Formula & Space group & Case & Method & Remark & Result \\
\hline
a-Al$_{2}$O$_{3}$ slab with 7.2 surface OH per nm² & - & reaction SiMe2(nOct)(NMe2) → SiMe2(nOct)* + NMe2* (SiMe2(nOct)(NMe2) = (dimethylamino)dimethyl(octyl)silane), 10 Pa gas pressure, 2.22 nm² cell & transition-state theory on r2SCAN+rVV10 & this method missed its lab check on sticking probabilities; a lower path may exist; crowded by its periodic images; one patch of a glass that a learned potential made; other bonds change too; the product can fall back, so it assumes a further step that takes 1 s; the slab has a lower form; with estimated vibrations & log10 of the net rate per site in s⁻¹, ignoring competing reactions (150 °C) -13.8; log10 of the net rate per site in s⁻¹, ignoring competing reactions (250 °C) -12.7; log10 of the net rate per site in s⁻¹, ignoring competing reactions (350 °C) -13.6; log10 of the net rate per site in s⁻¹, ignoring competing reactions (450 °C) -14.3 \\
bare monoclinic ZrO2(-111) & - & ordered monolayer of the carboxylic acid C19H38O2 (R-COOH → RCOO* + H*, R = octadecyl, H* on a surface anion) & rev-vdW-DF2 & not checked against measurements; a small difference, which magnifies errors & reaction energy per added molecule (on going from 2.25 to 4.51 per nm², negative if favourable) -3.0 eV \\
layered hexagonal (held flat) ZnO with Na on 4.17% of the cation sites and Sc on 4.17% of the cation sites & - & stress-free, one quasi-random Zn44Na2Sc2O48 cell & r2SCAN+rVV10 & - & effective coordination number of Zn 4.4; mean bond length of Zn 2.026 Å; effective coordination number of Na 4.8; mean bond length of Na 2.213 Å; effective coordination number of Sc 4.8; mean bond length of Sc 2.047 Å \\
diamond cubic Si & Fd-3m & Ni on Si's site, charge -2, spin 1, about C3v symmetry, nucleus: Ni with 4 Si at 2.25 to 2.26 Å, part of the defect and with the most spin & PBEsol on HSE06 geometries & not checked against measurements & quadrupole coupling eQVzz/h of ⁶¹Ni -25.7 MHz \\
α-cristobalite-type SiO$_{2}$(101) with 4.9 CH$_{3}$/nm² attached to surface silicon atoms & - & C atom (in C5H8O2; bonded to 2 C and O) of reacted acetylacetone (enol) (turned into C6H11O2 (with CH3 from the slab, on Si)), coverage = 0.61/nm2 & r2SCAN ΔSCF on r2SCAN+rVV10 geometries & its lab check passed, but had no case like this; other products may be lower & core-level C 1s binding energy (from the vacuum level of the adsorbate-free surface, calibrated to one measured line) 291.07 eV \\
W (bcc)/Ir (fcc) heterojunction with (110)/(111) interface planes & - & stacking from bottom to top, 14:15 coincidence cell, strain ≤ 1.4%, close-packed rows rotated by 11° from one crystal to the next & RPBE & the same calculation in r2SCAN missed its lab check; an idealized interface & work of adhesion (between the lower W and the upper Ir) 4.75 J/m² \\
4H-SiC & P63mc & B on C's site next to B on Si's site, 4H polytype, charge -1, spin 1/2, on the hexagonal site of Si and the quasi-cubic site of C, about Cs symmetry, nucleus: B with 3 Si at 1.93 to 1.94 Å and 1 B at 2.05 Å, part of the defect and with the most spin & r2SCAN on HSE06 geometries & - & quadrupole coupling eQVzz/h of ¹¹B 2.40 MHz; net spin on the atom (in its Voronoi cell) 0.367 electrons \\
otherwise H-passivated Ge(001)-2×1 surface & - & reaction SiHCl3(g) → SiCl3* + H* (dissociative adsorption) at the two atoms of one dimer (bare Ge and bare Ge), slab model with a 2.56 nm² lateral cell & rev-vdW-DF2//r2SCAN+rVV10 & r2SCAN+rVV10 missed its lab check on barriers & activation barrier (from the adsorbed state) 0.62 eV; transition-state energy (relative to the separated reactants) 0.25 eV; reverse barrier 1.76 eV; overall barrier (largest rise from any state to a later one) 0.62 eV \\